rev-vdW-DF2 run on H-capped (001) face of silicon with 2×1 periodicity, band of the bend of GeH bonded to Ge and two Si (4 modes per cell) at the reacting site after the step H* + H* → H2(g) (with one atom from each of two neighbouring top atoms that aren't dimerised (GeH-H and GeH-H); each site atom also has an outer H), lateral cell size 2.4 nm² (remark: the product may have lower forms) finished: intensity-weighted band centre (harmonic) = 541 1/cm
PBEsol run on amorphous SiO2 with a surface OH density of 4.1 nm⁻², band of the bend of CH bonded to two C and Hf (the 4th highest in wavenumber of 5 such; 2 modes per cell) at the reacting site before the step O-H* + O-Hf(C5H5)(NMe2)2* → (O)2Hf(C5H5)(NMe2)* + HNMe2 (earlier: HfCp(NMe2)3 binds at O-H and loses NMe2 as HNMe2), lateral cell size 1.5 nm² (remark: such values missed their lab check in r2SCAN+rVV10; one small patch, and a learned potential made the glass) finished: intensity-weighted band centre (harmonic) = 886 1/cm